Q: What does r²SCAN+D3(BJ) give for NbV<sub>2</sub>S<sub>6</sub> (space group P-31m) (remark: doubtful: the cell and its end members may not have kept one structure)?
A: The enthalpy of mixing ΔH<sub>mix</sub> from the P-3m1 end members VS<sub>2</sub> and NbS<sub>2</sub> is -4.243 meV/atom.